Computed values

Compound	Space group	System	Theory	Remark	Mean density of states in a window of roughly ±0.4 eV centred on E_F [states/eV per atom]
fcc iridium	-	substitutional Co atom, 3.7% Co doping	PBEsol	doubtful: the k-mesh, or the interpolation on it, may be too coarse	0.947
orthorhombic Nb14RuPt	Cmmm, #65	-	r2SCAN	-	0.910
Hf3ZrS7Te	Pm	neutral S interstitial, 24-atom cell	rVV10	-	0.170
LaZn2Al2	I4/mmm	-	HISS	-	0.237